First-principles data

orthorhombic Zr3NbO8 (space group Amm2) by SevenNet-l3i5 (machine-learned potential) => volume per atom 11.6 Å3/atom
tetragonal K2TaBiO6 (space group P4/mmm) by GGA-PBEsol => calculated density 6.868 g cm⁻³, mean NN distance 2.179 Å, lattice constant a 4.083 Å, cell length c 8.180 Å, avg. NN distance at the Bi site (6 neighbors) 2.072 Å
hexagonal Ti2Ga (space group P63/mmc), -1% uniaxial strain along [11-20] by GGA-PBE => lattice constant a 4.534 Å, cell length c 5.477 Å, calculated density 5.678 g cm⁻³, mean NN distance 2.649 Å, shortest Ti nearest-neighbour distance 2.605 Å, maximum first-shell bond length around titanium 2.969 Å; vs measured: unstrained Ti2Ga (B8_2 (Ni2In type), P63/mmc): a = 4.514 Å
rhombohedral Sc5N3P2 (space group R-3m) by PET-OMat-S (machine-learned potential) (remark: without LO-TO splitting) => highest Γ-point phonon frequency 523 1/cm